First-principles data

Formula  Symmetry  System  Theory  Remark  Result
the second transition state in the aqueous cleavage of the Si-N bond of SiF3-NHSi(CH3)3 (a cluster model of SiCN) by HF with H3O⁺  -  3 further explicit waters, etchant at 1 mol/L, its parts already together, associative path; at this point: Si-N breaks  ωB97M-V/SMD//B3LYP-D4  -  WBI(Si–N_leaving) 0.06; IAO charge on the central Si atom 2.19 e; IAO charge on the leaving N -1.00 e
bixbyite In₂O₃  -  complex formed by Al incorporated on the In sublattice and N incorporated on the O sublattice (AlIn–NO), charge 0, spin 1/2, on the In site with 6 O at a mean 2.18 Å, about C1 symmetry, nucleus: In with 5 O at 2.14 to 2.29 Å and 1 N at 2.22 Å, 2.22 Å from the atom with the most spin  HSE06  the isotropic part lacks core polarization  isotropic hyperfine coupling constant a_iso for ¹¹⁵In -180 MHz; anisotropic ¹¹⁵In hyperfine interaction constant b (A∥ = a + 2b) -3.49 MHz
bare MgO (100) substrate  -  surface Mg atom (bonded to 5 O, and to Si of the adsorbate; 0.1 Å above the adsorbate-free surface's top heavy atom) beside the adsorbed product of the step Si2Cl6 → SiCl3* + SiCl3* (SiCl3 = trichlorosilyl), adsorbed at a surface density of 0.71 × 10¹⁴ per cm²  r²SCAN on r²SCAN+rVV10 geometries  the product may have lower forms  net Bader charge of the magnesium atom in the ground state 1.67 e; Bader charge on Mg in the core-hole state, including the charge of the hole 2.17 e
CTa  Fm-3m  interstitial Ga (Gaᵢ)  PBEsol on r²SCAN geometries  not checked against measurements; it pushes an atom of C off its site  solution energy of Ga relative to bulk Ga 8.68 eV
low-density amorphous InGaZnO₄ (5.53 g/cm³)  -  O atom (neighbours Ga at 1.82 Å (which has 4 O), Ga at 1.84 Å (4 O), Zn at 1.97 Å (3 O); 2.66 Å from the defect) at an O vacancy (charge 0; the missing O was bonded to 2 Ga and 2 Zn; nearest metals Ga at 1.2 Å, Zn at 1.8 Å, Zn at 1.9 Å, Ga at 2.6 Å and Ga at 2.9 Å), spectral broadening 1 eV, measured ZnO peak used as the energy calibration standard  r²SCAN with half a core hole  such values missed their lab check; a learned potential made the glass  oxygen K-edge XAS onset (0.25 Mb cross-section threshold) 532.71 eV; center of gravity of the O K-edge absorption from 528 to 548 eV 539.20 eV; photon energy of the 1st of 2 absorption maxima at the oxygen K edge 534.5 eV; O K-edge absorption peak energy (2nd of 2 peaks) 537.5 eV
Si dangling bond (backed by two Si and one O) with added CH3 near the interface of HfO2/SiO2 on Si(001)  -  distance from interface 4 0.5 Å, within Si, underside (001) face adjoining SiO₂  HSE06  one site in one model; its depth differs with its charge  spin-only total magnetic moment of the supercell, charge state 0 0.00 μ_B
Si2CN4  Aea2  Ir on C's site  DD-RSH-CAM  spin-orbit coupling matters here, and is left out; less sure for a partly filled d or f shell  (+1/0) thermodynamic transition level above the valence band edge 2.64 eV; donor ionization energy (+1/0) 4.81 eV; acceptor ionization energy (0/−1) 3.56 eV; (0/−1) thermodynamic transition level below the conduction band edge 3.89 eV; (−1/−2) thermodynamic transition level above the valence band edge 4.96 eV; (−1/−2) thermodynamic transition level below the conduction band edge 2.50 eV
amorphous In-Ga mixed oxide with a molar In-to-Ga ratio of 1:1  -  H atom (neighbours Ga at 1.64 Å (which has 4 O), In at 2.14 Å (5 O); nearest O at 2.49 and 2.56 Å) at an O vacancy with one H 3.2 Å away (charge 0; as H on metal; the missing O was bonded to 1 In and 2 Ga; the metals nearest to the vacant site are In at 1.6 Å, Ga at 2.0 Å, Ga at 2.7 Å, Ga at 3.5 Å and In at 3.7 Å)  LAK on r²SCAN geometries  a learned potential made the glass; this form is never the stable one in HSE06  atomic s spin population ρs in the PAW sphere 0.004 electrons
gas-phase reaction Rh(C2H5C5H4)(CO)2 + HBr → RhBr(CO)₂ + C2H5C5H5  -  EtCpH: 1-ethylcyclopentadiene  transition-state theory with Eckart tunneling on r²SCAN-D4//ωB97X-D3(BJ)  the same calculation in ωB97M-V missed its lab check on rates  decadic logarithm of the reaction rate constant in cm³ per molecule per second at 100 °C in the high-pressure limit -22.5; decadic logarithm of the reaction rate constant in cm³ per molecule per second at 200 °C in the high-pressure limit -20.6; decadic logarithm of the reaction rate constant in cm³ per molecule per second at 300 °C in the high-pressure limit -19.4; decadic logarithm of the reaction rate constant in cm³ per molecule per second at 400 °C in the high-pressure limit -18.5
gas-phase dissociation NiMe2(tmeda)⁻ (in loosely held pieces) → NiMe(tmeda) + CH3⁻  -  tmeda: tetramethylethylenediamine  ωB97M-V//ωB97X-D3(BJ)  not checked against measurements  energy of dissociation at 0 K 2.05 eV
hydroxylated monoclinic (-111) HfO₂ with surface densities of 2.3 × 10¹⁴ cm⁻² terminal OH, 2.3 × 10¹⁴ cm⁻² bridging OH and 2.3 × 10¹⁴ cm⁻² H₂O  -  N atom (bonded to 2 C, and to Hf of the surface) of intact adsorbed pyridine, adsorbed at a surface density of 0.76 × 10¹⁴ per cm²  HSE06 ΔSCF on r²SCAN+rVV10 geometries  not checked against measurements  core-level N 1s binding-energy shift relative to N bonded to 2 C in gaseous pyridine 0.37 eV
CMo₂  Pbcn  Li diffusion by exchange with a vacancy, Mo-site substitution plus Mo vacancy, a < c < b cell convention  PBEsol on r²SCAN geometries  the same calculation in r2SCAN missed its lab check  extrinsic diffusion activation energy (fixed vacancy concentration) 2.70 eV